Computed values

formula & case & functional & remark & result \\
\hline
low-density amorphous structure of InGaZnO4 at 5.24 grams per cubic centimetre & Ga atom (bonded to 4 O; 3.34 Å from the defect) at an O vacancy holding one H (charge +1; as H on metal; the missing O was bonded to 2 Ga and 1 Zn; nearest metals Ga at 1.7 Å, Zn at 1.8 Å, Ga at 2.8 Å, Zn at 3.4 Å and Ga at 3.7 Å) & LAK on r²SCAN geometries & such values missed their lab check; a learned potential made the glass; the structure isn't a minimum in HSE06; includes a lasting rearrangement of the glass & quadrupole coupling C_Q of ⁷¹Ga 10.7 MHz \\
amorphous multicomponent oxide with In, Ga and Zn cations in a mole ratio of 2:1:1 & Ga atom (bonded to 6 O at 1.90 to 2.27 Å), undefected host, quenched structure no. 3 & HSE06 on r²SCAN geometries & such values missed their lab check; a learned potential made the glass & quadrupole coupling C_Q of ⁷¹Ga 10.2 MHz \\
amorphous Ga2O3 & Ga atom (bonded to 5 O; 3.94 Å from the defect) at an O vacancy holding two H (charge +2; as one H on metal and a hydroxyl; the missing O was bonded to 3 Ga; nearest metals Ga at 1.8 Å, Ga at 1.9 Å, Ga at 2.4 Å, Ga at 3.1 Å and Ga at 3.5 Å) & LAK on r²SCAN geometries & such values missed their lab check; a learned potential made the glass & quadrupole coupling C_Q of ⁷¹Ga -12.5 MHz \\
amorphous In-Ga oxide (In:Ga = 1:1) & Ga atom (bonded to 5 O; 3.45 Å from the defect) at interstitial H (charge -1; as H on metal; nearest metals Ga at 1.7 Å, In at 2.0 Å, Ga at 2.7 Å, In at 3.3 Å and In at 3.3 Å) & LAK on r²SCAN geometries & such values missed their lab check; a learned potential made the glass; usually not the lowest form at this charge & quadrupole coupling C_Q of ⁷¹Ga -18.3 MHz \\
amorphous multicomponent oxide with In, Ga and Zn cations in a mole ratio of 2:1:2 & Ga atom (bonded to 4 O; 3.56 Å from the defect) (the lower in coupling of 2 such) at an O vacancy holding one H (charge +1; as H on metal; the missing O was bonded to 1 In and 2 Ga; nearest metals Ga at 2.1 Å, Ga at 2.4 Å, In at 2.7 Å, Zn at 3.2 Å and Zn at 3.2 Å) & r2SCAN & such values missed their lab check; a learned potential made the glass & quadrupole coupling C_Q of ⁷¹Ga -18.5 MHz; field-gradient asymmetry η 0.67 \\
amorphous multicomponent oxide with In, Ga and Zn cations in a mole ratio of 1:3:2 & Ga atom (bonded to 4 O at 1.80 to 1.86 Å), undefected host, quenched structure no. 2 & r²SCAN with semicore states & such values missed their lab check; a learned potential made the glass & quadrupole coupling C_Q of ⁷¹Ga -14.8 MHz \\